Computed values

Within DFT (PBE), cubic PbTiO3 (remark: doubtful) is found to have an electron effective mass of 0.70 electron masses.

ScGa2BN4 (space group Pm, monoclinic) was studied in mBJ, where its electron effective mass equals 0.46 electron masses.

Within DFT (PBEsol), YInGa2O6 (space group P-3m1) (+3% biaxial strain in the (0001) plane) is found to have an electron effective mass of 0.29 electron masses.

ice VIII (H2O) (space group I41/amd) (+3.6% shear strain between [110] and [001]) was studied in PBE+D3(BJ), where its electron effective mass equals 0.45 electron masses.

Within DFT (PBEsol), Ta2O5 (space group Cmmm, orthorhombic) (remark: doubtful) is found to have an electron effective mass of 0.39 electron masses.

AlIn3O6 (space group R3) was studied in DFT (PBE), where its electron effective mass equals 0.19 electron masses.

Within DFT-LDA, SnGe2SiO8 (space group Imm2, orthorhombic) is found to have an electron effective mass of 0.27 electron masses.

Within DFT (PBE), NaLaZr2O6 (space group Pmma, orthorhombic) ((010) biaxial strain, ε∥ = +3.6%, ε⊥ = 0) (remark: doubtful) is found to have an electron effective mass of 0.81 electron masses.